Simulation summary

When tetragonal Cu2HgSiSe4 in I-42m, #121 (-3% equibiaxial strain in (001)) is calculated with HISS+SOC, the volume is 22 Å3/atom.
When Rb2Ba2AsSb in P4mm is calculated with DFT-PBEsol, the E_f is -0.7 eV atom⁻¹.